According to PET-OMAD-S (machine-learned potential), the (112̄0) facet of rhombohedral CaSrNCl [R3m] (3.7 Å slab) has a surface energy of 0.65 J/m². At the MEAM (force field) level, Co2Ni3 [R-3m] shows a stiffness matrix element C44 of 83.15 GPa, a VRH Poisson's ratio of 0.310, an aggregate compressional wave velocity V_P of 6.181 km/s, a transverse sound velocity v_t of the polycrystalline aggregate of 3.241 km/s and an elastic Debye temperature θ_D of 485.6 K. According to mBEEF, Si-site In in gupeiite (triiron silicide) (with 12.5% indium) (remark: doubtful: the cells may be in different spin or electronic states, so their differences needn't come from the stated change) has a total spin magnetic moment of the cell of 49.02 μB and a highest spin moment of any atom of 2.558 μB. At the DFT-LDA level, triclinic Zn₄Cu₇Ni [P1̄] shows a density of states N(E) averaged over approximately E_F ± 0.4 eV of 0.331 states/eV per atom. According to DFT (r2SCAN), rhombohedral Zn₂Cu₂PdTi₂ [R3̄m] has a cell length a of 4.264 Å and a cell parameter along the c axis of 18.50 Å. At the HSE06+D3(BJ) level, tetragonal Sn₃CuO₄ [I4mm] shows a highest spin moment of any atom of 0.694 μB. According to DFT (r2SCAN), the (100) facet of orthorhombic nickel monosilicide [Pmmn] (5.9 Å slab) has a surface energy of 1.62 J/m². According to DFT (r2SCAN), MoW2Mn6Si3 [C2/m] has an enthalpy of formation of -0.08 eV atom⁻¹.